At the r2SCAN+rVV10 level, a freestanding HfO₂ membrane with (110) faces and 8 cation layers, derived from the polar oIII polymorph (Pca2_1) (polar axis ∥ c, double-sided H₂O adsorption at 5 per 36 Å² per face) (remark: not checked against measurements) shows a polar displacement at the film centre normalised to bulk, projected on the bulk polarisation direction of 96 %, a magnitude of the in-plane cation–anion polar displacement at the film center of 0.275 Å and a magnitude of the cation off-centring relative to the anions, perpendicular to the surface, at the centre of the film of 0.000 Å.
At the r2SCAN+rVV10 level, a freestanding Hf₀.₅Zr₀.₅O₂ membrane with (100) faces and 6 cation layers, derived from the polar oIII polymorph (Pca2_1) (c-axis polarization, plane-by-plane Hf/Zr alternation, top and bottom each with 2 NH in place of O per 26 Å² cell) (remark: not checked against measurements) shows a polar displacement at the film centre normalised to bulk, projected on the bulk polarisation direction of 93 %, a magnitude of the in-plane cation–anion polar displacement at the film center of 0.268 Å and a polar cation shift u_⊥ w.r.t. anions (film center, toward the + face) of 0.006 Å.
According to r2SCAN+rVV10, the 6-cation-layer free-standing (0001) slab of hexagonal wurtzite AlN (P63mc) ((2×2) surface cell of 33 Å², F⁻ added to the positive face and H⁺ to the negative face, 2 of each) (remark: not checked against measurements) has a polar displacement at the film centre normalised to bulk, projected on the bulk polarisation direction of 80 %, a magnitude of the in-plane cation–anion polar displacement at the film center of 0.001 Å and a polar cation shift u_⊥ w.r.t. anions (film center, toward the + face) of 0.470 Å.
According to r2SCAN+rVV10, a freestanding ZrO₂ membrane with (011) faces and 4 cation layers, derived from the polar oIII polymorph (Pca2_1) (polarization along c, 1 OH⁻ adsorbed on the positive surface and 1 H⁺ on the negative surface per 38 Å² cell) (remark: not checked against measurements) has a polar displacement at the film centre normalised to bulk, projected on the bulk polarisation direction of 96 %, a magnitude of the in-plane cation–anion polar displacement at the film center of 0.231 Å and a polar cation shift u_⊥ w.r.t. anions (film center, toward the + face) of 0.163 Å.